DFT results

decomposition of adsorbed CH$_{2}$C(O)CHC(C)O to adsorbed CH$_{2}$C(CH)O and adsorbed CCO on the Ru(10-11) surface
functional: harmonic transition-state theory on rev-vdW-DF2
remark: this method missed its lab check on barriers
lg(k$_{fwd}$/s⁻¹) at 200 °C: 3.1
lg(k$_{fwd}$/s⁻¹) at 300 °C: 5.1
lg(k$_{fwd}$/s⁻¹) at 400 °C: 6.5
log10 of the reverse rate coefficient in s⁻¹ per surface site at 300 °C, for unit coverages of the reacting species: 3.5

reaction Mo(C$_{2}$H$_{5}$)Br$_{3}$* + H* → MoBr$_{3}$* + C$_{2}$H$_{6}$* on the Mo(110) surface
functional: harmonic transition-state theory on rev-vdW-DF2
remark: this method missed its lab check on barriers; a reactant or product has no intact minimum; further bonds break past the saddle
log10 of the forward rate constant in s⁻¹ at 200 °C, per site at unit coverages: 2.4
log10 of the forward rate constant in s⁻¹ at 300 °C, per site at unit coverages: 4.3
log10 of the forward rate constant in s⁻¹ at 400 °C, per site at unit coverages: 5.7